DFT results

We ran r²SCAN on La4YAg (P4/mmm, no. 123) and found that its width of the hyperbolic frequency range is 0.00 eV and its average interband ε₂ between 800 and 2500 nm is 39.
We ran r2SCAN+rVV10 on HgSn2Bi2 (P4/mbm, no. 127) and found that its width of the hyperbolic frequency range is 0.00 eV and its average interband ε₂ between 800 and 2500 nm is 52.
When PtAu2Ga6 (Immm, no. 71) is calculated with r²SCAN, the width of the hyperbolic frequency range is 0.00 eV and the average interband ε₂ between 800 and 2500 nm is 29.
We ran r²SCAN on TiV3C2As2 (P3m1, no. 156) and found that its width of the hyperbolic frequency range is 0.00 eV and its average interband ε₂ between 800 and 2500 nm is 44.
We ran r²SCAN on MgAg3Zn2 (P4/mmm, no. 123) and found that its width of the hyperbolic frequency range is 0.00 eV and its average interband ε₂ between 800 and 2500 nm is 18.
When CaMgAg2 (R-3m, no. 166) is calculated with r²SCAN, the width of the hyperbolic frequency range is 0.00 eV and the average interband ε₂ between 800 and 2500 nm is 22.
We ran r²SCAN on Ca2NiIr3Ga4 (P-4m2, no. 115) and found that its width of the hyperbolic frequency range is 0.00 eV and its average interband ε₂ between 800 and 2500 nm is 44.
When Y6SbP2S3 (C2/m, no. 12) is calculated with r²SCAN, the width of the hyperbolic frequency range is 0.00 eV and the average interband ε₂ between 800 and 2500 nm is 10.